First-principles data

We ran DFT-LDA on Mn5Al3 [Im-3m] and found that its DOS near E_F (about ±0.2 eV) is 0.729 states/eV per atom, its spin polarization ratio near the Fermi energy is 6.16 % and its maximum local spin moment is 3.162 Bohr magnetons.

When MgSc₂Ir [Fm3̄m, No. 225] is calculated with GGA-PBEsol, the DOS near E_F (about ±0.2 eV) is 0.805 states/eV per atom, the mean Fermi speed is 2.914 10⁵ m/s, the ħω_p (directional average) is 3.557 eV and the product of resistivity and electron mean free path, averaged over directions is 12.63 10⁻¹⁶ Ω m².

When MgIn₂P₂ [R3̄m, No. 166] is calculated with HSE, the DOS near E_F (about ±0.2 eV) is 0.031 states/eV per atom.

We ran TASK on RhCo₃Pt₂ [P2/m, No. 10] and found that its DOS near E_F (about ±0.2 eV) is 0.997 states/eV per atom, its spin polarization ratio near the Fermi energy is -72.79 % and its maximum local spin moment is 2.215 Bohr magnetons.

When Y₆InBiO₂ [Fm3̄m, No. 225] (uniaxial strain ε = +1% along [110]) is calculated with TASK, the DOS near E_F (about ±0.2 eV) is 0.849 states/eV per atom.

When HfZrRuN₃ [P3m1, No. 156] is calculated with HSEsol, the DOS near E_F (about ±0.2 eV) is 0.278 states/eV per atom.

When AuBPAs [Pmm2, No. 25] is calculated with HSE, the DOS near E_F (about ±0.2 eV) is 0.163 states/eV per atom and the mean Fermi speed is 8.580 10⁵ m/s.

When FePdPt2 [P4/mmm] (-1.5% uniaxial strain along [110]) is calculated with DFT-LDA, the DOS near E_F (about ±0.2 eV) is 1.212 states/eV per atom and the maximum local spin moment is 3.073 Bohr magnetons.